Simulation summary

- hydroxylated monoclinic HfO2(001), with 7.6 bridging OH per nm², adsorbed product of the step O-H* + O-Hf(NMe2)3* → (O)2Hf(NMe2)2* + HNMe2 (earlier: Hf(NMe2)4 binds at O-H and loses NMe2 as HNMe2), coverage 0.95 per nm²: r2SCAN on r2SCAN+rVV10 geometries (remark: the product may have lower forms) shift of the vacuum level by the adsorbate (relative to the adsorbate-free surface) -0.65 eV